Simulation summary

Crystal & Case & Method & Remark & Hafnium 4f binding energy minus its average over the interior of the amorphous HfO$_{2}$ lacking the defect [eV] & Initial-state Hf 4f CLS vs. the mean line of the defect-free a-HfO$_{2}$ interior [eV] & Total minus initial-state Hf 4f BE shift, both measured from the mean line inside the amorphous HfO$_{2}$ with the defect absent [eV] \\
\hline
HfO$_{2}$ on InGa$_{3}$Zn$_{2}$O$_{8}$ (both amorphous) & Hf atom (bonded to 6 O at 1.98 to 2.22 Å; 2.0 Å from the defect's centre; at the interface) at an O vacancy with added 2 H (charge +4; 1.0 Å into the amorphous HfO2 from the interface) in a stack & PBEsol ΔSCF on HSE06 geometries & atoms' shifts narrowly missed their lab check; one small model of the interface; includes a wider rearrangement of the stack; the passivant doesn't stay bonded at the defect; the frozen core made Hf's shifts 21% too large in test molecules & 0.42 & 0.31 & 0.11 \\